Computed values

Calculations on ordered Cs₁.₅Rb₀.₅S (space group P4̄m2, tetragonal) (at 0.5 gigapascals) with DFT (r2SCAN) (remark: without LO-TO splitting) yield a top zone-centre optical mode of 182 cm⁻¹.